GLLB-SC gives Rb3Bi7O9Te3 in P63 a computed GLLB-SC direct–fundamental gap difference of 0.03 eV.
GLLB-SC gives LiTaTeO6 in P42nm a computed GLLB-SC direct–fundamental gap difference of 0.25 eV.
GLLB-SC predicts that K2ZrO2(O2) in P-1 has a computed GLLB-SC direct–fundamental gap difference of 0.04 eV.
GLLB-SC predicts that rock salt CaO has a computed GLLB-SC direct–fundamental gap difference of 0.30 eV.
GLLB-SC predicts that BaSr2Ca2Si2N6 in C2/c has a computed GLLB-SC direct–fundamental gap difference of 0.07 eV.
GLLB-SC predicts that Ga4SnSb2Te in I-42m has a computed GLLB-SC direct–fundamental gap difference of 0.00 eV.